formula & space group & functional & remark & total magnetic moment per atom [μB/atom] \\
\hline
NiCuCaTe3 & #156 & r2SCAN & the magnetic order is undecided & 0.00 \\